Formula  Case  Functional  Voronoi atomic spin population ρ [electrons]
Si  substitutional gold neighboring substitutional nitrogen, charge +1, spin 1/2, about C1 symmetry, nucleus: Si with 4 Si at 2.35 to 2.36 Å, 3.76 Å from the atom with the most spin  DD-PBE0 on HSE06 geometries  0.034